LDA gives TiCoNi4Al4 (P1) an electronic density of states near the Fermi level (within about 0.4 eV) of 0.569 states/eV per atom.

MS1 gives Ni substituting for Au in Mg2AuSn (P4/mmm) (1 in 8) (remark: doubtful: it includes the strain energy of another functional's geometry) a substitution energy of 1.31 eV.

PBEsol+D3(BJ) gives a neutral O interstitial in RbPbSbCl6 (P312) (27-atom cell) a theoretical widest band gap in the vicinity of the Fermi level of 2.593 eV and a theoretical ε(lowest unoccupied) − ε(highest occupied) of 2.593 eV.

HSE06 predicts that a (100) film of YMnSiN (roughly 7 angstroms thick, using the ordered phase's crystallographic axes, outermost manganese atoms replaced by iron) has a magnetization M of 0.50 μ_B/atom.